Simulation summary

formula	space group	system	method	remark	formation energy from the elements [eV atom⁻¹]
Sn3In3Ni4	P2/c	(2+2) SL	BLYP	doubtful: it includes the strain energy of another functional's geometry	0.1